First-principles data

1. monoclinic YInB2N4 (space group Cm), at p = 5 GPa: PBE cell length a 12.46 Å, unit-cell parameter b 2.864 Å, cell length c 5.925 Å, ρ_calc 4.977 g/cm3, mean nearest-neighbour distance 1.677 Å, distance from nitrogen to the closest atom in its first coordination shell 1.427 Å
2. tetragonal GdB2C2 (space group P4/mbm): PBE+U cell length a 5.369 Å, cell length c 3.668 Å
3. orthorhombic Sr4V2CO9 (space group Imm2): PBE+U cell length a 4.894 Å, unit-cell parameter b 18.66 Å, cell length c 5.018 Å
4. Cd3Ni3B4O12 (space group R3): PBE+U cell length a 8.462 Å, cell length c 12.77 Å
5. trigonal InGa2Al3Sb6 (space group P31m), -3.6% [0001] uniaxial strain: PBE cell length a 7.722 Å, cell length c 7.019 Å, ρ_calc 4.883 g/cm3, mean nearest-neighbour distance 2.670 Å, distance from indium to the closest atom in its first coordination shell 2.810 Å, maximum first-shell bond length around indium 2.831 Å
6. cubic Cu2NiAg (space group F-43m): PBE cell length a 5.952 Å, ρ_calc 9.252 g/cm3, mean nearest-neighbour distance 2.577 Å
7. ZrNbMn (space group Imma): PBE cell length a 5.299 Å, unit-cell parameter b 5.521 Å, cell length c 7.092 Å, ρ_calc 7.653 g/cm3, mean nearest-neighbour distance 2.708 Å, distance from niobium to the closest atom in its first coordination shell 2.608 Å
8. PtPd2NiSi4 (space group Pm): PBEsol cell length a 5.443 Å, unit-cell parameter b 3.465 Å, cell length c 5.925 Å, ρ_calc 8.603 g/cm3, mean nearest-neighbour distance 2.371 Å, conventional unit cell angle β 90.17 degrees